Calculated properties

alpha-cristobalite SiO2 (101) surface carrying 4.9 × 10¹⁴ single silanols/cm², band of the C-C stretch of CH bonded to two C and Hf (the higher in wavenumber of 2 such; 2 modes per cell) at the reacting site before the step O-Hf(C5H5)(NMe2)(OH)* + H2O → O-Hf(C5H5)(OH)2* + HNMe2 (earlier: HfCp(NMe2)3 binds at O-H and loses NMe2 as HNMe2, then H2O replaces the grafted group's NMe2 with OH, releasing HNMe2), slab model with a cell area of 1.6 nm²
functional: r2SCAN+rVV10
remark: not checked against measurements
per-cell infrared absorption intensity for light polarized normal to the surface: 0.0 km/mol